Computed values

compound	space group	case	theory	surface energy [J/m2]
Ti3Ge2	P4/mbm	(100) surface, 6.7 Å film	r2SCAN	2.4
indium oxide (In2O3)	C2/m, #12	(001) face, 6.6 Å slab	r2SCAN	0.9
Rb2PdSSe	Cmc21	(100) surface, 7.4 Å film	PBEsol	0.6
UNi2In	Fm-3m	(110) surface, 9.0 Å film	PET-OMat-S (machine-learned potential)	1.2